Computed values

When AlMoV4 (P4/mmm, no. 123) (under 2 GPa pressure) is calculated with HISS, the theoretical band gap is 0.00 eV.

We ran r2SCAN on HgAgCuGeS3Te (P1, no. 1) and found that its volume is 23.4 Å³/atom.

We ran r2SCAN on GaV3C2 (P63/mmc, no. 194) and found that its phonon-limited resistivity at 300 K is 28.6 μΩ cm.

When W5Ti3 (C2, no. 5) is calculated with PBEsol, the bulk modulus is 229 GPa.

When K2GaYO4 (P2/m) is calculated with r²SCAN+rVV10, the mean electron mass is 0.35 m_e.

When B2NAs (P-4m2, no. 115) (+0.8% strain applied along the [001] axis) is calculated with GFN1-xTB (tight binding), the energy relative to the unstrained cell is 0.657 meV/atom and the uniaxial stress, positive in tension is 2.745 GPa.

We ran BEEF-vdW on AlZr6Ag (P4/mmm, no. 123) and found that its density of states within about 0.2 eV of the Fermi level is 1.008 states/eV per atom.

We ran HISS on Zn4Mg2S2Te3Se (C2, no. 5) and found that its theoretical band gap is 2.55 eV.

Experiment gives Nb2InC (P63/mmc) a density of 8.3 g/cm³. When niobium indium carbide (Nb2InC) (R3m, no. 160) is calculated with r2SCAN, the lattice constant a is 3.166 Å, the lattice constant c is 21.83 Å, the density is 8.223 g/cm³ and the mean distance to the nearest neighbour is 2.400 Å.

When Sn3S2Se4 (P-3m1) (on the lattice of Zr3S2Se4) is calculated with LDA, the lowest optical phonon at the zone centre (negative if imaginary) is 22.25 cm⁻¹.

When ordered In0.25Al0.75P (P3m1, no. 156) is calculated with r2SCAN (remark: without LO-TO splitting), the top optical phonon is 462 cm-1.

When Al4PtCo5La2 (Cmmm, no. 65) is calculated with PBEsol, the Poisson's ratio (Hill average) is 0.272, the longitudinal speed of sound in a polycrystal is 5.455 km/s, the transverse speed of sound in a polycrystal is 3.053 km/s and the elastic Debye temperature is 406.3 K.

When MgBaO2 (P4/nmm, no. 129) is calculated with r2SCAN, the volume is 15.0 Å³/atom.

We ran PBEsol on HfVCN (P4/nmm, no. 129) and found that its density of states within about 0.2 eV of the Fermi level is 0.437 states/eV per atom, its shear modulus (Hill average) is 170.9 GPa, its Young's modulus (Hill average) is 423.5 GPa, its elastic constant C11 is 558.4 GPa, its elastic constant C12 is 210.8 GPa and its elastic constant C13 is 131.6 GPa.

When B6P2AsSb3 (P3m1, no. 156) is calculated with PBEsol, the lowest optical phonon at the zone centre (negative if imaginary) is 63.04 cm⁻¹.

When Pd4CdMgCa4 (C2/m, no. 12) is calculated with HSE06, the energy of formation is -0.74 eV/atom.